Formula & Space group & Case & Method & Remark & Result \\
\hline
Si & - & substitutional Co atom, charge -2, spin 3/2, about Td symmetry, nucleus: Co with 4 Si at 2.31 Å, part of the defect and with the most spin & PBEsol on HSE06 geometries & not checked against measurements; sensitive to the k-mesh & ⁵⁹Co nuclear quadrupole coupling constant 0.00 MHz \\
ZnO & - & substitutional Co on the Zn site, charge +1, spin 2, about Cs symmetry, nucleus: Co with 4 O at 1.86 to 1.89 Å, part of the defect and with the most spin & r2SCAN on HSE06 geometries & not checked against measurements & ⁵⁹Co nuclear quadrupole coupling constant 183 MHz \\
4H-SiC & P63mc & interstitial Co, 4H polytype, charge +1, spin 1, about C3v symmetry, nucleus: Co with 6 C at 2.12 to 2.29 Å and 6 Si at 2.12 to 2.53 Å, part of the defect and with the most spin & r2SCAN on HSE06 geometries & not checked against measurements & ⁵⁹Co nuclear quadrupole coupling constant -6.31 MHz \\
monoclinic HfO₂ & - & substitutional Co on the Hf site, charge +1, spin 1, about C1 symmetry, nucleus: Co with 6 O at 1.83 to 2.06 Å, part of the defect and with the most spin & DFT-HSE06 & not checked against measurements; a lower, rearranged state exists; the ground state is unsure & ⁵⁹Co nuclear quadrupole coupling constant 107 MHz; asymmetry of the EFG tensor 0.73 \\
wurtzite GaN & P63mc & Co on Ga's site, charge 0, spin 2, about Cs symmetry, nucleus: Co with 4 N at 1.94 to 1.96 Å, part of the defect and with the most spin & DD-PBE0 on HSE06 geometries & not checked against measurements & ⁵⁹Co nuclear quadrupole coupling constant 203 MHz \\
cubic In₂O₃ & - & substitutional Co on the In site, charge 0, spin 2, on the In site with 6 O at a mean 2.18 Å, about S6 symmetry, nucleus: Co with 6 O at 2.06 to 2.08 Å, part of the defect and with the most spin & r2SCAN on HSE06 geometries & not checked against measurements & ⁵⁹Co nuclear quadrupole coupling constant -158 MHz \\